Simulation summary

According to PET-OMat-S (machine-learned potential), CoAuCu$_2$In$_8$ (I4/mmm) has a shear modulus (Hill average) of 23.32 GPa, a Young's modulus (Hill average) of 61.81 GPa, an elastic constant C11 of 86.87 GPa, an elastic constant C12 of 47.11 GPa, an elastic constant C13 of 41.95 GPa and an elastic constant C33 of 94.79 GPa.
According to LDA, Cd6S2Se3Te (Cm) has a shear modulus (Hill average) of 16.12 GPa, a Young's modulus (Hill average) of 44.12 GPa, a Poisson's ratio (Hill average) of 0.368, a longitudinal speed of sound in a polycrystal of 3.725 km/s and a transverse speed of sound in a polycrystal of 1.701 km/s.